DFT results

According to ωB97M-V//ωB97X-D3(BJ), the gas-phase dissociation Nb(NtBu)(OH) → Nb(OH) + NtBu (remark: not checked against measurements; a ground state's spin is unsure) has a bond dissociation energy (BDE) at 0 K of 5.22 eV.
According to RPBE on r2SCAN+rVV10 geometries, one Ti atom on suspended single-layer 1H-WS2 with a vacancy cluster of one W plus its six nearest-neighbour S atoms (remark: the same calculation in r2SCAN+rVV10 missed its lab check; includes a lasting relaxation of the sheet; the empty opening is metastable) has an E_b at the lowest-energy site, relative to the free atom (positive = bound) of 7.29 eV, a transition-state energy for penetration relative to the free atom of -7.11 eV, an energy relative to an adatom on the pristine sheet at its deepest site of -5.75 eV and an energy change from an adatom on the pristine sheet to the transition state for crossing the sheet of -5.57 eV.
At the RPBE//r2SCAN+rVV10 level, the reaction Mo(NtBu)2(NMe2)2 → Mo(NtBu)(NMe2)2* + NtBu* (Mo(NtBu)2(NMe2)2 = bis(tert-butylimido)bis(dimethylamido)molybdenum) on clean (110) facet of W (simulation cell cross-section 1.48 nm²) (remark: not checked against measurements; other bonds change too) shows an E(adsorbed products) − E(separated reactants) of -2.14 eV.
According to r2SCAN+rVV10, one Ar atom in p-OSG (SiCOH) with 2 CH3 per 3 Si (cell composition Si27C18O45H54) (site of lowest insertion energy in one supercell, nearest atom of the unperturbed glass 2.83 Å from its center, tightest contact Ar–H 2.98 Å) (remark: not checked against measurements; the glass is a bond-switching model) has an insertion energy (from the gas phase, negative when bound) of -0.19 eV and a solution-energy zero-point correction ΔE_ZPE of 0.01 eV.
At the r2SCAN+rVV10 level, one Kr atom in amorphous Si36O75H6 cell representing SiO2 with one OH per six silicon atoms (saddle-point configuration at the bottleneck of a single glass model, ring made of 10 Si and 10 O, centered 0.55 Å from the nearest atom of the undeformed glass, closest gas–glass pair Kr–H at 2.52 Å) (remark: the glass is a bond-switching model) shows a highest harmonic normal-mode frequency of the gas species with the glass network fixed of 170 cm-1 and a 2nd highest harmonic normal-mode frequency of the gas species with the glass network fixed of 110 cm-1.
At the r2SCAN on HSE06 geometries level, a titanium vacancy in anatase titanium(IV) oxide (charge 0, spin 1, about C1 symmetry, nucleus: O with 1 O at 1.21 Å and 2 Ti at 2.47 to 2.69 Å, 1.21 Å from the atom with the most spin) (remark: the state is in doubt) shows a nuclear quadrupole coupling constant of ¹⁷O of -9.30 MHz and an integrated spin magnetization in the atom's Voronoi volume of 0.882 electrons.
According to r2SCAN with spin–orbit coupling, LiPdIn2 [Fm-3m] (remark: not checked against measurements) has an e-ph coupling constant of 0.399, a λ_tr of 0.421 and a logarithmic mean phonon energy, ω_log of 9.49 meV.
According to DFT (r2SCAN), a Ga atom (bonded to 4 O; to 5 O without the defect; 2.58 Å from the defect) at an O vacancy (charge +2; the missing O was bonded to 3 Ga; nearest metals Ga at 2.1 Å, Ga at 2.6 Å, Ga at 2.7 Å, Ga at 3.1 Å and Ga at 3.4 Å) in indium gallium oxide (amorphous, 1 In per 5 Ga) (remark: such values missed their lab check; a learned potential made the glass; includes a lasting rearrangement of the glass) has a ⁷¹Ga NMR quadrupolar coupling parameter C_Q of 16.7 MHz and an electric-field-gradient (EFG) asymmetry η of 0.88.
At the LAK ΔSCF on r2SCAN geometries level, an O atom (neighbours Ga at 1.82 Å (which has 4 O), Zn at 1.94 Å (4 O), In at 2.04 Å (4 O)) in reduced-density amorphous InGaZnO4 (ρ = 4.75 g cm⁻³) (non-defective cell, melt-quench realization 2) (remark: not checked against measurements; a learned potential made the glass) shows a XPS chemical shift ΔE_b of the O 1s level relative to its mean in the defect-free film of -0.14 eV.
According to transition-state theory on rev-vdW-DF2//r2SCAN+rVV10, the reaction Mo(C6H6)2 → Mo(C6H6)* + C6H6 on amorphous Al2O3 with 7.2×10¹⁴ OH/cm² (1.11 nm² slab cell, gas phase at 10 Pa) (remark: this method missed its lab check on sticking probabilities; a higher saddle may lie on the way; a lower path may exist; an upper limit; one patch of a glass that a learned potential made; the slab has a lower form) has an Arrhenius activation energy at 250 °C, relative to the adsorbed state of 1.81 eV and a decadic logarithm of the rate coefficient in s⁻¹ for reaction out of the adsorbed state at 250 °C of -3.9.
According to HSE06 (partly with r2SCAN force constants) + T-matrix and Boltzmann transport, a carbon dopant on a silicon site in β-trisilicon tetranitride (neutral defects, 1 × 10²⁰ cm⁻³, directionally averaged) (remark: the same calculation in r2SCAN missed its lab check; this method makes the pure crystal's conductivity far too high) has a lattice thermal conductivity κ_L at 300 K in the mass-only approximation for defect scattering of 183 W/(m·K) and a LTC at 300 K with the defect modelled solely by changes in interatomic force constants of 164 W/(m·K).
According to hybrid DFT (HSE06), polar orthorhombic (Pca21) ZrO2 with Gd on 3.12% of the cation sites and F on 1.56% of the anion sites (stress-free, one quasi-random Zr31GdO63F cell) has a mean static k value at fixed strain of 24.7, a static dielectric constant along the long a axis at fixed strain of 20.9, a static dielectric tensor component ε_22 at constant strain of 26.6 and a static relative permittivity ε_r along the polar c-axis at constant strain of 26.6.